First-principles data

According to r2SCAN+rVV10 with HSE06 band edges, trigonal SiO2(01-11) on a hexagonal CdS(11-20) substrate has a valence band step from CdS to SiO2 of -2.11 eV and a conduction band step from CdS to SiO2 of 3.56 eV.